Simulation summary

Zn₂MgF₆ (101̄0) [P3̄1m, No. 162], 4.4 Å film by HSE06 → electron affinity 2.70 eV
GaInSTe [P3̄m1, No. 164], two-dimensional (2D) nanosheet, 2 layers by r²SCAN+D3(BJ) → electron affinity 4.42 eV
BaH₄O₂Br₂ (0 0 1) [C2/c, No. 15], 11.4 Å film by PBEsol → electron affinity 2.08 eV
Cs4TeHI [I4mm], (100) surface, 8.5 Å film by r²SCAN → electron affinity 1.49 eV